According to DFT (PBEsol), a neutral Ti interstitial in Ti4P3 in I-43d (28-atom cell, P-rich) has a formation energy of 6.42 eV.

According to DFT-LDA, the neutral In vacancy (V_In) (site 3 of 4) in triclinic ordered InP0.75Sb0.25 in P1 (32-atom supercell, referenced to the pure elements) (remark: doubtful: it includes the strain energy of another functional's geometry) has a formation energy of 2.62 eV.

According to DFT (PBEsol), the neutral Te vacancy (V_Te) (next to 2 Cd and 2 Zn) in monoclinic ordered Cd0.75Zn0.25Se0.5Te0.5 in Pm (32-atom supercell, referenced to the pure elements) has a formation energy of 2.58 eV.

According to r2SCAN meta-GGA, a neutral Sc vacancy (site 3 of 3) in Sc5AsTe5 in C2/m (33-atom cell, from the pure elements) has a formation energy of 1.85 eV.